Calculated properties

beta-Si3N4 (0001) surface bearing 6.0 NH2 and 6.0 NH per nm², etch step (*N)2Si(OH)2 + HCOOH(g) → (*N)Si(OCHO)(OH)2 + *NH (HCOOH breaking the Si-N back bond; once the site has reacted with 1 H2O; the site also has a dative bond to *NH2), surface unit cell of 1.50 nm² by transition-state theory on HSE06-D3(BJ)//r2SCAN+rVV10 (remark: r2SCAN+rVV10 missed its lab check on barriers) -> log10 of the rate of crossing the barrier in s⁻¹ (from the gas at 1 Torr, per free site, 250 °C) -22.2, log10 of the rate of crossing the barrier in s⁻¹ (from the gas at 1 Torr, per free site, 600 °C) -13.0, log10 of the rate constant of crossing the barrier in s⁻¹ (from the adsorbed state, 25 °C) -39.6, log10 of the rate constant of crossing the barrier in s⁻¹ (from the adsorbed state, 250 °C) -17.6, log10 of the rate constant of crossing the barrier in s⁻¹ (from the adsorbed state, 600 °C) -5.9
gas-phase ligand exchange RhCp(CO)2 + AlCl3 → RhCl(CO)2 + AlCpCl2 by transition-state theory with Eckart tunneling on ωB97M-V//ωB97X-D3(BJ) (remark: not checked against measurements; in ωB97M-V at 300 °C it's limited by the products' separation, so only an upper bound) -> log10 of the reaction probability per collision (100 °C, high-pressure limit) -19.6, log10 of the reaction probability per collision (200 °C, high-pressure limit) -15.1, log10 of the reaction probability per collision (300 °C, high-pressure limit) -12.3, log10 of the reaction probability per collision (400 °C, high-pressure limit) -10.3
gas-phase reaction RuCl4 → RuCl3 + Cl by CCSD(T)//PBE0-D3(BJ) (remark: not checked against measurements; a ground state's spin is unsure; the program warned about an electronic state) -> reaction enthalpy at 298 K 246.8 kJ/mol
N on O's site in amorphous InGaZnO4, at an O site originally bonded to Ga at 1.89 Å, Zn at 2.02 Å, In at 2.18 Å, Fermi level at the conduction band minimum, against ½N2 and ½O2 by DFT-r2SCAN (remark: a learned potential made the glass; not checked against measurements, and a related check on crystals missed; a single hole may be bound too weakly; one site in one model) -> formation energy (charge 0) 4.48 eV
free pair of neutral antimony and hafnium atoms, energies in the center-of-mass system, collision at zero impact parameter, lowest state found by scalar-relativistic LDA (remark: not checked against measurements; lacks spin-orbit coupling, which matters here) -> distance of closest approach (at 1 eV) 1.956 Å, distance of closest approach (at 3 eV) 1.892 Å, distance of closest approach (at 10 eV) 1.741 Å, distance of closest approach (at 30 eV) 1.521 Å, distance of closest approach (at 100 eV) 1.238 Å
Re adatom on porous free-standing graphene lacking one six-atom ring, the 6 dangling-bond edge atoms each capped by one H by HSE06+rVV10 on r2SCAN+rVV10 geometries (remark: the same calculation in r2SCAN+rVV10 missed its lab check; a second code binds it more weakly) -> energy relative to the free atom (at the transition state for passing through) 0.24 eV
dimerized Si(100)-(2×1) surface saturated with one H atom per dimer atom, reaction [C4H9O3P]H* + HfCl4 → [C4H9O3P]HfCl3* + HCl at a full inhibitor layer of butylphosphonic acid (bound by BuPO3H2 + H* → PC4H10O3* + H2; 5.1 per nm²), less one molecule per cell,, surface cell area 1.18 nm², p = 10 Pa by transition-state theory on rev-vdW-DF2//r2SCAN+rVV10 (remark: not checked against measurements; from a constrained structure, not a true saddle; the products lie above the transition state; with estimated vibrations) -> Arrhenius activation energy of the reaction from the adsorbed state (250 °C) 1.05 eV, log10 of the rate constant of the reaction from the adsorbed state in s⁻¹ (250 °C) 3.0, log10 of the reaction probability per collision (250 °C) -7.6
polar orthorhombic (Pca21) HfO2 with Ba on 3.12% of the cation sites and compensating vacancies on 1.56% of the O sites, clamped to the polar phase's (111) plane at -3% biaxial strain, in its own lowest orientation, one quasi-random Hf31BaO63 cell by HSE06 on r2SCAN+rVV10 geometries (remark: not checked against measurements) -> calculated band gap (counting any defect levels) 5.49 eV
splitting of Al(C2H5)2Cl* into Al(C2H5)Cl* + C2H5* on the mixed aluminum/nickel-terminated NiAl(110) surface by rev-vdW-DF2 (remark: this method missed its lab check) -> activation barrier from the adsorbed reactant 0.25 eV, energy of the transition state relative to the gas-phase reactant -1.09 eV
Si–N bond-breaking reaction between OH⁻ and a cluster mimicking silicon nitride (Si(NH2)2F-NHSiH3) under aqueous conditions, 2 additional explicit H₂O, etchant at 1 mol L⁻¹, associative reaction path by ωB97M-V/SMD//B3LYP-D4 (remark: this method missed its lab check; ωB97M-V's Si-N barriers are far below those from measured etch rates) -> gas-phase electronic part of the Gibbs energy barrier at 25 °C -75.0 kJ/mol, continuum solvation part of the Gibbs energy barrier at 25 °C 59.5 kJ/mol, zero-point part of the Gibbs energy barrier at 25 °C 12.1 kJ/mol, thermal enthalpy part of the Gibbs energy barrier at 25 °C -2.9 kJ/mol, entropic (-TΔS) part of the Gibbs energy barrier at 25 °C 55.6 kJ/mol
H/O/TiN(111) with a full O layer on the next-layer N sites and an H:O ratio of 1:3, H sitting on O, MoO2Cl2 adsorbed on a full inhibitor layer of trimethoxy(propyl)silane (bound by Si(nPr)(OMe)3 + H* → SiC5H13O2* + CH4O; 1.8 per nm²), surface cell area 1.62 nm², p = 10 Pa by transition-state theory on r2SCAN+rVV10 (remark: not checked against measurements; the adsorbed precursor is ionized, so this holds only at about one per cell; with estimated vibrations) -> log10 of the equilibrium fractional coverage by the intact molecule, ignoring reactions (400 °C) -6.5
vacant O site near the boundary between non-crystalline HfO2 and non-crystalline In2O3, 6.5 Å into the amorphous In2O3 from interface 1, total charge 0, reaction: the O vacancy + H2 → 2 H on its cations by DFT-r2SCAN (remark: one path at one site in one model; not checked against measurements) -> energy of the final state relative to the neutral site alone and H2 in the gas 0.47 eV
gas-phase reaction AsMe2(NEt2) → AsMe2 + NEt2 by PBE0-D3(BJ) -> As-N distance to the leaving ligand in the reactant 1.855 Å, total Wiberg-Mayer bond order to the leaving ligand 0.90, relaxed force constant of the bond that breaks 277 N/m, Bader charge on the leaving ligand in the reactant -0.49 e, electronic dissociation energy to unrelaxed fragments 252 kJ/mol
Ru(0001) (clean surface), reaction HfCp(NMe2)3 → C11H22HfN3* + H* (by C-H scission; HfCp(NMe2)3 = (cyclopentadienyl)tris(dimethylamido)hafnium) at a full inhibitor layer of diethyl sulfide (bound by Et2S → C2H5S* + C2H5*; 2.5 per nm²), 1.57 nm² surface unit cell by r2SCAN+rVV10 (remark: not checked against measurements; the inhibitors move aside, over an unknown barrier) -> reaction energy (from the separated reactants to the adsorbed products) 0.07 eV
Ni5Al3 [Cmmm], Al_Ni-V_Ni pair, a < b setting by PBEsol + transition-state theory with r2SCAN vibrations (remark: the same calculation in r2SCAN missed its lab check on diffusion in compounds; a lower path may exist) -> log10 of the defect's own diffusion coefficient in cm²/s at 300 °C (along b) -21.3
interstitial H in amorphous In-Ga-Zn-O with an In:Ga:Zn atomic ratio of 5:1:6, charge state q = +1, hydroxyl with r(O–In) = 2.19, 2.19, 2.25 Å and r(H···O) = 2.35 Å to the next O by DFT-r2SCAN (remark: a learned potential made the glass; this method's wavenumbers just missed their lab check) -> harmonic O-H stretch wavenumber 3704 cm-1, O-H bond length 0.969 Å, Bader charge of H 0.59 e